Crystal & Symmetry & Method & Result \\
\hline
CdSiSb2 & I-42d & PET-OMat-S (machine-learned potential) & elastic stiffness c44 25.91 GPa; Poisson's ratio (Hill) 0.302; isotropic aggregate V$_{P}$ 3.654 km s⁻¹; v$_{t}$ (polycrystal) 1.947 km s⁻¹; elastic Debye temperature θ$_{D}$ 205.5 K \\
In$_{2}$Al$_{2}$N$_{3}$P & Pmm2 & AM05 & computed band-gap energy 0.0 eV \\
Pb2Mn2S3Te & Pm & DFT (r2SCAN) & volume 27 Å³/atom \\
Na$_{2}$YBiSe$_{4}$ & P2/m & MACE-MPA-0 (machine-learned potential) & ΔE$_{f}$ -1.2 eV per atom \\